Simulation summary

PBEsol on r2SCAN geometries predicts that one impact of a neutral 25 eV Cl atom on (2×1)-reconstructed silicon (100) surface with one fluorine atom bonded to each dimer atom (normal incidence, aimed 0.1 Å from the highest Si atom, on a line passing 0.59 Å from an F 1.5 Å above the top and 0.10 Å from an Si at the top, slab at 0 K, at the moment of greatest force on the projectile) (remark: not checked against measurements; one trajectory, not a mean) has an E_pot − E_pot(slab at rest, projectile at ∞) of 7.37 eV.

PBEsol on r2SCAN geometries predicts that one impact of a neutral 25 eV Kr atom on amorphous SiO2 (1.4 free OH nm⁻²) (incident along the normal, aimed at a point 0.1 Å from the highest Si atom, on a line that passes 1.28 Å from O at the top and 1.96 Å from H 0.1 Å above the top, slab at 0 K, at the moment of the greatest force on the projectile) (remark: not checked against measurements; one trajectory, not a mean; a learned potential made the glass) has an E_pot − E_pot(slab at rest, projectile at ∞) of 10.22 eV.